Computed values

| Formula | System | Theory | Remark | Substitutional formation energy E_form (Ir supplied by solid iridium, Si removed to solid silicon) [eV] | Solute segregation energy (zero at the corresponding site 4.4 Å deep, negative where this site is more stable) [eV] |
|---|---|---|---|---|---|
| Ir_Si defect in the first atomic layer of Si-terminated t-WSi2(112) | off-site relaxation of Ir | rev-vdW-DF2 | this method missed its lab check on pure metals; metastable, as the impurity lies over 1 eV lower away from the site | 1.06 | -1.23 |